{"formula": "the gas-phase dissociation VO(NH2)2 → VO(NH2) + NH2", "xc": "ωB97M-V//ωB97X-D3(BJ)", "remark": "not checked against measurements; unsure, as CCSD(T) disagrees", "BDE at 0 K [eV]": 3.96}
{"formula": "polar orthorhombic (Pca21) HfO2 with Ta on 3.12% of the cation sites and N on 1.56% of the anion sites", "case": "stress-free, one quasi-random Hf31TaO63N cell, uniform polarization reversal through the tetragonal structure", "xc": "r²SCAN", "remark": "not checked against measurements", "polarization reversal barrier [meV per formula unit]": 84.2, "reaction energy of polarization switching, E_final − E_initial, without dopant rearrangement [meV per formula unit]": -0.2, "Ps = ΔP/2 along the c axis [μC/cm2]": 52.0}
{"formula": "the gas-phase reaction Hf(N(CH3)2)3Cp + cyclo[OSiH2OSiH2] → Hf(OSiH2OSiH2N(CH3)2)(N(CH3)2)2Cp", "case": "second reactant: a molecular model of a siloxane ring of two Si; surface modeled: silica", "xc": "ωB97X-D3(BJ)", "reacting Hf-N bond length in reactant 1 [Å]": 2.05, "BO_Mayer(Hf–N) of the reacting bond in reactant 1": 1.04, "Hf Hirshfeld charge (first reactant) [e]": 0.63, "Si–O interatomic distance for the bond undergoing reaction in the second reactant [Å]": 1.68, "Si-O Mayer BO (reacting bond, reactant 2)": 1.06, "Hirshfeld partial charge on Si at the reaction site of the second reactant [e]": 0.5}
{"formula": "HF adsorbed on α-quartz SiO2(0001) with 9.7 geminal silanols per nm²", "case": "coverage 0.70 per nm², intact", "xc": "RPBE-D3//r²SCAN+rVV10", "remark": "the same calculation in r2SCAN+rVV10 missed its lab check", "electronic adsorption energy ΔE_ads, exothermic negative [eV]": -0.40}
{"formula": "clean 2×1-reconstructed Si(001) surface with one Sn impurity just beneath the reaction site", "case": "reaction SiH2Cl2(g) → SiHCl2* + H* (dissociative adsorption) at the two atoms of one dimer (bare Si and bare Si), 2.36 nm² surface cell", "xc": "HSE06-D3(BJ)//r²SCAN+rVV10", "remark": "r2SCAN+rVV10 missed its lab check on barriers", "activation barrier relative to the adsorbed state [eV]": 0.17, "apparent activation energy (TS relative to the separated reactants) [eV]": -0.35, "reverse reaction barrier [eV]": 2.12, "overall kinetic barrier (largest cumulative energy climb between any state and a later one) [eV]": 0.17}
{"formula": "reaction Ni(acac)* → Ni* + acac* on Al/Ni-terminated NiAl(110) precovered with 6.4 O per nm²", "case": "0.94 nm² cell, acac: acetylacetonate", "xc": "harmonic transition-state theory on optB88-vdW//rev-vdW-DF2", "remark": "the same calculation in rev-vdW-DF2 missed its lab check on clean surfaces' barriers; the surface itself rearranges; the saddle has no imaginary mode on a rigid slab; the search may have missed a lower arrangement of the layer", "log10(k1/s⁻¹), forward step, T = 200 °C": 5.7, "log10(k1/s⁻¹), forward step, T = 300 °C": 6.8, "log10(k1/s⁻¹), forward step, T = 400 °C": 7.6}
{"formula": "hafnium zirconium oxide HfZrO4", "sg": "Pc, no. 7", "case": "Mn atom occupying a Hf lattice site (Mn_Hf), spin state with total moment 4 μB for defect charge -1 and 5 μB for defect charge -2", "xc": "HSE06", "remark": "such energies were too low in their lab check", "Eem^vert (e⁻ capture, initial q = -1) [eV]": 1.37, "optical ionization energy (vertical) for electron detrapping from charge -2 [eV]": 4.30}
{"formula": "Rh cluster with 5 atoms on Ru(0001)", "case": "lowest-lying isomer found, unreacted with the support", "xc": "r²SCAN+rVV10", "remark": "this method missed its lab check; a larger cell may hold a lower, longer shape; the program warned about an electronic state", "adatom detachment energy (one atom, final state an isolated adatom) [eV]": 0.79}
{"formula": "the sixth intermediate in the aqueous cleavage of the Si-N bond of SiH(NH2)2-NHSiH3 (a cluster model of hydrogen-rich nitride or polysilazane) by water (helped by H3PO4)", "case": "3 further explicit waters, etchant at 1 mol/L, associative path; at this point: adduct", "xc": "ωB97M-V/SMD//B3LYP-D4", "Wiberg bond index of the Si–N bond to the leaving group": 0.46, "intrinsic atomic orbital partial charge on the central silicon atom [e]": 1.53, "q_IAO(leaving N) [e]": -0.94, "Si–O Wiberg index for the newly created bond": 0.80}
{"formula": "wurtzite AlN", "case": "Cr atom occupying an Al lattice site (Cr_Al), isotropic average, defect density 1e20 cm-3, +1 charge state, 2 unpaired spins, electron-phonon scattering not included", "xc": "r²SCAN + T-matrix and Boltzmann transport", "remark": "this method missed its lab check on dopants that give free carriers; the defect's scattering is probably a little low; leaves out scattering by the defect's spin or reorientation", "phonon thermal conductivity degradation (T = 300 K) [%]": 39, "excess thermal resistivity at room temperature [m K/kW]": 1.9}
{"formula": "gaseous IrS3", "case": "name: iridium trisulfide", "xc": "PBE0-D3(BJ)//ωB97X-D3(BJ)", "remark": "not checked against measurements", "electron affinity (vertical) [eV]": 3.18, "EA_adiab [eV]": 3.26, "VDE of the anion [eV]": 3.33}
{"formula": "clean Si(100)-p(2×2) with buckled dimers vs. amorphous SiO2 with 4.1 OH/nm²", "case": "initial uptake of B2H6 with no inhibitor, precursor pressure of 10 Pa", "xc": "transition-state theory on rev-vdW-DF2//r²SCAN+rVV10 (no better than guessing on published processes)", "remark": "this method missed its lab check on sticking probabilities; first steps on ideal surfaces, not a film's selectivity; one patch of a glass that a learned potential made; the limits are for a further step that takes 1 s or no time; the slab has a lower form; this approach missed its lab check on selectivity; uptake on bare Si may be too low", "lower limit of log₁₀[r_uptake(bare Si)/r_uptake(SiO2)] at 400 °C": 3.3, "lower limit of log₁₀[r_uptake(bare Si)/r_uptake(SiO2)] at 500 °C": 1.2, "lower limit of log₁₀[r_uptake(bare Si)/r_uptake(SiO2)] at 600 °C": -0.3, "log₁₀ of the bare Si to SiO2 uptake-rate ratio at 400 °C (upper limit)": 6.6, "log₁₀ of the bare Si to SiO2 uptake-rate ratio at 500 °C (upper limit)": 5.7, "log₁₀ of the bare Si to SiO2 uptake-rate ratio at 600 °C (upper limit)": 5.0}
{"formula": "one Mg atom on suspended graphene with a H-saturated double vacancy, each of its 4 edge atoms bearing one H", "case": "adsorbed state, relaxed", "xc": "r²SCAN+rVV10", "Mg Bader charge [e]": 0.08, "atomic moment of magnesium by Hirshfeld analysis [μ_B]": 0.00, "total spin moment M_tot [μ_B]": 0, "minimum Mg–C distance [Å]": 3.74}
{"formula": "bare W(110)", "case": "surface W atom (bonded to 10 W, and to N of the adsorbate; 0.1 Å above the adsorbate-free surface's top heavy atom) beside intact adsorbed SiMe3(NMe2), coverage 0.88 per nm²", "xc": "r²SCAN on r²SCAN+rVV10 geometries", "W Bader charge (ground state) [e]": 0.19, "final-state partial charge on W from Bader analysis, including the charge of the core hole [e]": -0.39}
{"formula": "the reaction Ir(hfac)* → Ir(CF3C(O)CC(CF3)O)* + H* on Ir(111)", "case": "hfac: hexafluoroacetylacetonate", "xc": "r²SCAN+rVV10//rev-vdW-DF2", "remark": "this method puts whole depositions too far uphill", "reaction energy relative to isolated adsorbed species, without coadsorbate interactions [eV]": -0.38}
{"formula": "β-Si3N4(0001) with 6.0 NH2 and 6.0 NH per nm²", "case": "band of the antisymmetric N-H stretch of weakly hydrogen-bonded NH2 bonded to Si (3 modes per cell) at the reacting site before the step N-H* + HfCp(NMe2)3 → N-Hf(C5H5)(NMe2)2* + HNMe2, 1.5 nm² cell", "xc": "PBEsol", "remark": "such values missed their lab check in r2SCAN+rVV10", "harmonic band position averaged over modes with intensities as weights [cm-1]": 3509}
{"formula": "surface reaction CH2C(OH)CHCO_ads → CH2C(O)CHCO_ads + H_ads on single-crystal Rh(111)", "xc": "rev-vdW-DF2", "remark": "not checked against measurements", "reaction energy relative to isolated adsorbed species, without coadsorbate interactions [eV]": -0.21}
{"formula": "added Ti atom in a-Cu50Ta50", "case": "relaxed from the largest voids, site-averaged", "xc": "RPBE on r²SCAN geometries", "remark": "not checked against measurements; a learned potential made the glass", "insertion energy relative to bulk Ti [eV]": 0.47}
{"formula": "bixbyite In2O3", "sg": "Ia-3, no. 206", "case": "Ni atom occupying an In lattice site (Ni_In), charge 0, spin 1/2, on the In site with 6 O at a mean 2.18 Å, about Ci symmetry, nucleus: In with 6 O at 2.11 to 2.25 Å, 3.79 Å from the atom with the most spin, mean of 2 alike", "xc": "DD-PBE0 on HSE06 geometries", "CQ(¹¹⁵In) [MHz]": -138, "spin-up minus spin-down electron count in the atom's Voronoi cell [electrons]": 0.001}
{"formula": "rutile TiO2 with 1 Ti replaced by Zr in a supercell of 8 formula units", "case": "(001) epilayer with -2% strain along both in-plane directions, space group C2/m, axes as in undistorted rutile, ordered a ≤ b", "xc": "PBEsol", "remark": "not checked against measurements", "a-axis lattice constant [Å]": 4.542, "lattice parameter b [Å]": 4.542, "cell parameter along the c axis [Å]": 3.021, "volume per f.u. [Å3]": 31.15, "greatest deviation of any interaxial angle from 90° [°]": 0.8}
{"formula": "gas-phase reaction WO2I2 + SiH4 → WO2HI + SiH3I", "xc": "r²SCAN-D4//PBE0-D3(BJ)", "remark": "not checked against measurements", "one-step activation enthalpy at 298 K relative to the separated reactants [kJ mol⁻¹]": 109.3}
{"formula": "diamond cubic Si", "case": "substitutional Cd (Cd_Si), charge 0, spin 1, about C3v symmetry, nucleus: Si with 4 Si at 2.35 to 2.36 Å, 3.71 Å from the atom with the most spin, mean of 3 alike", "xc": "DD-PBE0 on HSE06 geometries", "remark": "the ground state is unsure", "spin-up minus spin-down electron count in the atom's Voronoi cell [electrons]": 0.023}
{"formula": "MeNH2 adsorbed on bare α-Al2O3(0001)", "case": "molecular adsorbate, areal density 0.73 nm⁻²", "xc": "rev-vdW-DF2//r²SCAN+rVV10", "electronic adsorption energy ΔE_ads, exothermic negative [eV]": -1.89}
{"formula": "C substituting for Si at the Σ5 (310)[001] symmetric tilt grain boundary in fluorite CoSi2", "case": "solute concentration at the boundary of 1 atom/0.89 nm²", "xc": "r²SCAN", "remark": "not checked against measurements; the host has moments that may be an artifact; the fracture surfaces are metastable", "Δ(2γ_int) per solute atom in the Rice-Wang model, solute in the as-cleaved position (negative = embrittling) [eV]": 0.31, "change in ideal work of separation per area, solute remaining where cleavage leaves it [J/m^2]": 0.06, "E_seg^FS (substitutional in bulk CoSi2 → as-cleaved surface site, negative = bound) [eV]": -1.82}
{"formula": "amorphous HfO2 surface at a coverage of 6.7 OH per nm²", "case": "C atom (bonded to 2 H and 2 C; one of 2 alike) of intact adsorbed butanal, adsorbed at a surface density of 0.84 × 10¹⁴ per cm²", "xc": "HSE06 ΔSCF on r²SCAN+rVV10 geometries", "remark": "not checked against measurements; one small patch, and a learned potential made the glass; a bond of the surface opens", "core-level C 1s binding-energy shift (relative to C bonded to 2 H and 2 C in gaseous butanal, 1.52 and 1.52 Å from its heavy neighbours) [eV]": -1.43}
{"formula": "ruthenium silicide RuSi", "sg": "Pm-3m, no. 221", "case": "B interstitial (B_i), energetically preferred site, surrounded by 2 Si and 4 Ru, B chemical potential from rhombohedral α-B", "xc": "r²SCAN+rVV10 on rescaled r²SCAN geometries", "remark": "not checked against measurements", "solution energy without ZPE correction [eV]": 2.82}
{"formula": "(Zn, Ge)-codoped w-GaN with Zn on 4.17% and Ge on 4.17% of cation sites", "case": "no applied stress, one SQS realization with cell contents Ga44Zn2Ge2N48", "xc": "r²SCAN", "remark": "not checked against measurements", "longitudinal bulk acoustic wave velocity along the c axis, open circuit [km/s]": 8.10}
{"formula": "β phase of the clean GaAs(001)-c(4×4) surface", "case": "reaction Si2H6(g) → SiH3* + SiH3* (dissociative adsorption) at the two atoms of one dimer (bare As and bare As), at the center dimer of a dimer block, 1.28 nm² supercell", "xc": "r²SCAN+rVV10", "remark": "not checked against measurements; other bonds change too", "E(product) − E(separated reactants) [eV]": 0.53}
{"formula": "the reaction PtCl2(CO)2(g) + 3 SiH2Cl2(g) → PtSi(s) + 2 SiCl4(g) + 2 CO(g) + 3 H2(g)", "xc": "RPBE//rev-vdW-DF2", "remark": "this method missed its lab check, putting depositions too far uphill", "ΔE_elec of reaction [eV]": -1.28, "ΔrG at 200 °C, pi = 1 bar for every gas [eV]": -2.89, "ΔrG at 300 °C, pi = 1 bar for every gas [eV]": -3.18, "ΔrG at 400 °C, pi = 1 bar for every gas [eV]": -3.47}
{"formula": "the reaction MoCl4(g) + 6 SiH2Cl2(g) → MoSi2(s) + 4 SiCl4(g) + 6 H2(g)", "xc": "ωB97M-V with measured sublimation enthalpies and rev-vdW-DF2's formation energy of the solid", "remark": "this method missed its lab check", "ΔrH(298 K) [eV]": -5.53}
{"formula": "adsorbate-free β-Ga2O3(010)", "case": "surface Ga atom (bonded to 3 O, and to O of the adsorbate; 0.1 Å above the adsorbate-free surface's top heavy atom) beside reacted acetylacetone (enol) (split into C5H7O2 (on Ga) and H (on O)), adsorbed at a surface density of 0.73 × 10¹⁴ per cm²", "xc": "HSE06 ΔSCF on r²SCAN+rVV10 geometries", "remark": "its lab check passed, but had no case like this; the surface is metastable, as it has a lower form; its calibration, in a metal, may not carry over; other products may be lower", "Ga 2p3/2 BE (vs. E_vac of the adsorbate-free surface, one-point calibration to experiment) [eV]": 1123.95}
{"formula": "clean (110) facet of Mo", "case": "tricarbonyl(trimethylenemethane)ruthenium adsorbed on a full inhibitor layer of aniline (bound by aniline → C6H6N* + ½ H2; 2.6 per nm²), less one molecule per cell,, 1.54 nm² supercell", "xc": "rev-vdW-DF2//r²SCAN+rVV10", "remark": "not checked against measurements; the adsorbed molecule has taken so much charge that it has all but reacted", "energy of molecular adsorption, with negative values meaning bound [eV]": -4.75}